Calculated properties

When P63/mcm Ti5Si3(10-11) on P4/mmm Ca3BN3(100) is calculated with r²SCAN+rVV10 (remark: this method failed a lab check: work of separation), the work of separation is 2.28 J/m^2.
When hexagonal tungsten carbide (11-20)/hexagonal molybdenum monocarbide (11-20), fit 3 is calculated with r²SCAN+rVV10, the work of separation is 8.38 J/m^2, the minimum atom–atom distance between film and substrate is 2.18 Å and the contact potential difference Φ(WC) − Φ(MoC) is 0.498 eV.
When hexagonal boron nitride (0001)/trigonal SrGeTeO$_6$(11-22), fit 2 is calculated with r²SCAN+rVV10, the work of separation is 0.269 J/m^2, the minimum atom–atom distance between film and substrate is 2.47 Å and the interface dipole is -0.243 eV.
When Ia-3 Pr2O3(110) on Pm-3m BaSnO3(110) is calculated with r²SCAN+rVV10, the work of separation is 2.19 J/m^2, the minimum atom–atom distance between film and substrate is 2.06 Å and the interface dipole is -1.39 eV.
We ran r²SCAN+rVV10 on C2/m TaAs2(20-1) on Fddd SrN6(113) (remark: this method failed a lab check: work of separation) and found that its work of separation is 0.440 J/m^2.
We ran r²SCAN+rVV10 on rhombohedral gallium oxide (0001)/trigonal selenium(10-10) and found that its work of separation is 0.542 J/m^2, its minimum atom–atom distance between film and substrate is 2.65 Å and its interface dipole is 1.13 eV.
When cubic Ta$_3$Al$_2$C(100)/cubic lanthanum monoselenide (100) is calculated with r²SCAN+rVV10, the work of separation is 1.99 J/m^2, the minimum atom–atom distance between film and substrate is 2.67 Å and the contact potential difference Φ(Ta$_3$Al$_2$C) − Φ(LaSe) is 1.95 eV.
We ran r²SCAN+rVV10 on C2/c Bi2Ti4O11(100) on I4/mcm Ba3SiO5(001) and found that its work of separation is 1.27 J/m^2, its minimum atom–atom distance between film and substrate is 2.05 Å and its interface dipole is 2.62 eV.
When cubic barium telluride (100)/cubic rubidium auride oxide (100) is calculated with r²SCAN+rVV10, the work of separation is 0.559 J/m^2, the minimum atom–atom distance between film and substrate is 2.37 Å and the interface dipole is 2.23 eV.
We ran r²SCAN+rVV10 on tetragonal zirconium silicon selenide (001)/orthorhombic Cu$_3$Al(001) and found that its work of separation is 0.844 J/m^2, its minimum atom–atom distance between film and substrate is 2.45 Å and its contact potential difference Φ(ZrSiSe) − Φ(Cu$_3$Al) is 0.140 eV.
We ran r²SCAN+rVV10 on P-3m1 ZrS2(0001) on R-3m CdCN2(11-20) and found that its work of separation is 0.371 J/m^2, its minimum atom–atom distance between film and substrate is 2.76 Å and its interface dipole is 0.545 eV.
We ran r²SCAN+rVV10 on tetragonal tin(100)/cubic PrMg(110), fit 2 and found that its work of separation is 1.94 J/m^2, its minimum atom–atom distance between film and substrate is 2.82 Å and its contact potential difference Φ(Sn) − Φ(PrMg) is 0.636 eV.
When C2/c LuNbO4(110) on F-43m BP(110) is calculated with r²SCAN+rVV10, the work of separation is 0.967 J/m^2, the minimum atom–atom distance between film and substrate is 1.49 Å and the interface dipole is -1.37 eV.
When tetragonal molybdenum disilicide (001)/orthorhombic Ca$_3$SiO(001) is calculated with r²SCAN+rVV10 (remark: this method failed a lab check: work of separation), the work of separation is 1.39 J/m^2.
When orthorhombic nickel monosilicide (001)/tetragonal zirconium silicate (110) is calculated with r²SCAN+rVV10 (remark: this method failed a lab check: work of separation), the work of separation is 1.13 J/m^2.
We ran r²SCAN+rVV10 on cubic LiTl(100)/cubic zirconium nitride (100) and found that its work of separation is 1.25 J/m^2, its minimum atom–atom distance between film and substrate is 2.84 Å and its contact potential difference Φ(LiTl) − Φ(ZrN) is 1.67 eV.